When a 2-atom Rh cluster on the bare m-ZrO2(-111) surface (most stable structure located, not reacted with the substrate) is calculated with HSE06+D3(BJ)//r2SCAN+rVV10 (remark: the same calculation in r2SCAN+rVV10 missed its lab check), the cohesive energy per atom of the adsorbed cluster, including its bonding to the surface, vs. free atoms (positive = bound) is 3.00 eV.